[r2SCAN+rVV10] initially unpassivated molybdenum (100) surface with nitrogen adsorbed to an areal density of 7.6 atoms/nm², A = 0.79 nm² per surface cell (remark: from a provisional projection; r2SCAN+rVV10's magnetism here may be an artefact): mean ICOHP per N-Mo bond, added N with 4 Mo neighbors = -3.92 eV, mean nitrogen–molybdenum bond order (ICOBI) for added nitrogen bound to 4 Mo = 0.59